| Crystal | Space group | Case | Theory | Remark | Electron effective mass [m_e] |
|---|---|---|---|---|---|
| PbBi2Nb2O9 | I4/mmm | - | r²SCAN, without spin-orbit coupling, over all directions | - | 0.48 |
| Cd₃AgCl₈ | C2/m | - | HSE06 with spin-orbit coupling where it matters | without spin-orbit coupling | 1.81 |
| Bi₂Ge₂S₅ | P3̄m1 | - | r²SCAN+rVV10, without spin-orbit coupling, over all directions | - | 0.27 |
| CdGe2I6 | P-31m | - | r²SCAN+rVV10, without spin-orbit coupling, over all directions | - | 0.54 |
| InGeTe₃ | R3̄ | carriers: electrons | HSE06 with spin-orbit coupling where it matters, over all directions | - | 0.15 |
| MgO | Fm-3m | - | r²SCAN, without spin-orbit coupling, over all directions | - | 0.37 |
| ZnLi₂SiTe₄ | I4̄ | - | r²SCAN+rVV10, without spin-orbit coupling, over all directions | - | 0.77 |
| Li3VO4 | Pmn21 | carriers: both | HSE06 with spin-orbit coupling where it matters, over all directions | - | 16.08 |